Computed values

Compound  System  Functional  Remark  Result
atomic I adsorbed on Si-terminated MnP-type RhSi(011) (axes b < a < c) precovered with 4.4 PF3 per nm²  supercell area of 1.58 nm²  rev-vdW-DF2  -  shortest interfacial I–Si bond, adsorbate I to surface Si 2.58 Å; shortest interfacial I–Rh bond, adsorbate I to surface Rh 3.07 Å
HI adsorbed on Si-terminated tetragonal WSi2(112) precovered with 14.5 O per nm²  1.24 nm² cell  rev-vdW-DF2  the surface itself rearranges; the layer has a lower arrangement that the search missed; may include a further rebuilding of the surface  shortest interfacial I–Si bond, adsorbate I to surface Si 2.99 Å; I–H bond length in the adsorbate 1.64 Å
atomic I adsorbed on Si-terminated C54-TiSi2(111) precovered with 10.3 CH3 per nm²  supercell area of 1.36 nm²  rev-vdW-DF2  the surface itself rearranges; the layer rearranges into a higher form than its reference, and a lower one may exist; the layer has a lower arrangement that the search missed; may include a further rebuilding of the surface  shortest interfacial I–Si bond, adsorbate I to surface Si 2.77 Å